Crystal; Symmetry; System; Method; Remark; Result
MnGaGe; P4/nmm; Sn substituting for Mn, 1 in 8; r2SCAN meta-GGA; -; "density of states within about 0.4 eV of the Fermi level 0.409 states/eV per atom; spin polarisation near the Fermi level -20.52 %; net spin moment of the cell 22.07 μB; largest spin moment on one atom 3.516 μB"
Fe5Al; No. 12; Mn substitutional on Fe (Mn_{Fe}) (next to 8 Fe), site fraction 1/20; r2SCAN meta-GGA; -; "density of states within about 0.4 eV of the Fermi level 0.601 states/eV per atom; spin polarisation near the Fermi level -37.18 %; net spin moment of the cell 51.26 μB; largest spin moment on one atom 3.207 μB"
Hf2PdAg3; No. 99; neutral antisite Ag on the Hf sublattice (Ag_{Hf}) (next to 9 Ag and 1 Pd), 24 atoms per supercell; optB88-vdW; -; density of states within about 0.4 eV of the Fermi level 0.429 states/eV per atom
MgZr3Pt2PdAl2; No. 38; (110) surface, 3.5-Å-thick slab; r2SCAN+SOC; -; ionization energy 3.8 eV
Cs2CuBrCl6; No. 139; I substitutional on Br (I_{Br}), site fraction 1/4; DFT (PBEsol); -; substitution energy -0.2 eV
BaZnGa; P-6m2; Si substituting for Ga, 1 in 8; HSE06 hybrid DFT; -; density of states within about 0.4 eV of the Fermi level 0.567 states/eV per atom
Li3AlGa2O6; No. 12; neutral antisite Al on the Ga sublattice (Al_{Ga}), 36-atom cell, μ_i = μ_i(pure element); DFT (PBEsol); -; defect formation energy -3.0 eV
Na2MnSnBr6; No. 146; neutral antisite Na on the Sn sublattice (Na_{Sn}), 40-atom cell, μ_i = μ_i(pure element); HSE06 hybrid DFT; doubtful: it includes the strain energy of another functional's geometry; defect formation energy -0.9 eV